Formula  Space group  Case  Method  Result
Mo2S3  #2  -  r²SCAN+rVV10  calculated VBM–CBM gap 0.00 eV
MgNa2GeTe4  #82  -  r²SCAN with the gap of HSE06, with independent particles  imaginary part of the film's refractive index at 248 nm 1.73; n_film(248 nm) 2.77
Bi2MgTe4  Fd-3m  -  r²SCAN+rVV10  net spin moment 0.00 μB/atom
chalcopyrite CuBS2  -  -  r²SCAN  enthalpy of formation -0.45 eV per atom
NbTaCu2O6  #12  -  r²SCAN+U with the gap of HSE06, with independent particles  imaginary part of the film's refractive index at 193 nm 1.18; n_film(193 nm) 2.23
hexagonal Y2O2S  #164  (01-11) facet  r²SCAN  surface energy 0.81 J/m²
In2AlSb3  I-4m2  -  HSEsol  volume per atom 32.1 A^3/atom
PtSiS  #198  -  r²SCAN+rVV10  net spin moment 0.00 μB/atom